Simulation summary

formula & space group & system & theory & remark & result \\
\hline
SnGeTe3 & P-31m & - & HSE06 & - & theoretical energy band gap 0.00 eV \\
antiperovskite BPbSc$_3$ & - & - & PET-OMAD-S (machine-learned potential) & - & longitudinal sound velocity v$_l$ (polycrystalline) 5.383 km/s; polycrystalline transverse sound velocity 3.402 km/s; Debye temperature derived from elastic moduli 411.7 K \\
Ge$_2$NbSb$_2$Zr & P4mm, no. 99 & -3% biaxial strain in (001), no Poisson relaxation & PBEsol & - & near-Fermi-level density of states (DOS, window half-width ≈ 0.2 eV) 0.256 states/eV per atom; total energy per atom referenced to zero strain 34.07 meV atom⁻¹; mean in-plane stress σ$_∥$ (positive = tensile) -9.967 GPa \\
Bi$_2$CaGa$_2$O$_7$ & R32, no. 155 & - & r2SCAN & - & average electron effective mass 0.90 m₀ \\
CdF$_6$NaRb & P312, no. 149 & - & r2SCAN & doubtful: two programs disagree under PBEsol & c 5.871 angstrom; min. F–1NN distance 2.053 angstrom \\
Y2Sc2Ge2N & I4/mmm & - & HISS & - & V/N 19.8 Å³ per atom \\
SiGe5O12 & P1 & - & r²SCAN+D3(BJ)-ATM & - & orientationally averaged electronic relative permittivity ε$_r$,∞ 2.855; static refractive index n(0) averaged over directions 1.690 \\
AlCdRh$_2$ & Fm$\bar{3}$m, no. 225 & - & PET-OMAD-S (machine-learned potential) & - & enthalpy of formation -0.54 eV per atom \\
Zn2HfO4 & Fd-3m & - & PET-MAD-S 1.6 (machine-learned potential) & - & wavenumber of the lowest-lying optical phonon at the Brillouin zone centre (negative if imaginary) 112.6 1/cm; isotropic average of the lattice thermal conductivity tensor at 300 K 8.210 W/(m·K); directionally averaged lattice thermal conductivity at 300 K without isotope scattering 8.271 W/(m·K) \\
CSi$_9$ & R3m, no. 160 & - & SevenNet-l3i5 (machine-learned potential) & - & wavenumber of the lowest-lying optical phonon at the Brillouin zone centre (negative if imaginary) 84.11 1/cm \\
SnTaV$_2$ & Cmcm, no. 63 & (001) in-plane biaxial strain of -1.5% & HSE06 & - & V/N 15.8 Å³ per atom \\
scheelite-type scandium vanadate & - & - & r2SCAN & - & second-order elastic constant C$_{33}$ 239.6 GPa; second-order elastic constant C$_{44}$ 50.05 GPa; Poisson's ratio (Voigt–Reuss–Hill average) 0.364; longitudinal sound velocity v$_l$ (polycrystalline) 7.606 km/s; polycrystalline transverse sound velocity 3.515 km/s; Debye temperature derived from elastic moduli 538.7 K \\